Simulation summary

Crystal	Space group	Method	Gain of a non-collinear order over the lowest collinear one [meV per magnetic atom]	Gain of a non-collinear order with the crystal held [meV per magnetic atom]	Gain of a non-coplanar order over the lowest flat or collinear one [meV per magnetic atom]	Gain of the lowest order found, collinear or not, over the try's own [meV per magnetic atom]	Net moment per magnetic atom with spins free to turn [μB]	Magnetisation with spins free to turn [T]
NaMn2Ge2	I4/mmm	DFT-r2SCAN	0.0	0.0	0.0	0.0	0.00	0.00